Computed values

| crystal | space group | case | observed | method | remark | enthalpy of formation [eV per atom] |
|---|---|---|---|---|---|---|
| TaNbSe5 | Imma, no. 74 | - | - | MACE-MPA-0 (machine-learned potential) | - | -0.44 |
| MgY2NiAu | Cmmm | - | - | PET-OMat-S (machine-learned potential) | - | -0.59 |
| Ta2W2S4Te3Se | - | sheet | - | DFT-PBEsol | - | -0.60 |
| SrFe2ZrO6 | P4/mmm, no. 123 | - | - | TPSS | doubtful: it includes the strain energy of another functional's geometry | -2.02 |
| AgTiV2O6 | Cm, no. 8 | - | - | DFT-PBEsol | - | -2.20 |
| tetragonal BaTiO3 | P4mm, no. 99 | - | formation enthalpy = -394.8 kcal/mol | DFT-PBE | - | -3.07 |
| BaCaAu2Si2 | Pmm2, no. 25 | - | - | DFT-PBE | doubtful: it includes the strain energy of another functional's geometry | -0.57 |
| ordered Hf0.5Zr0.5N | P-6m2, no. 187 | - | - | DFT (LDA) | - | -2.16 |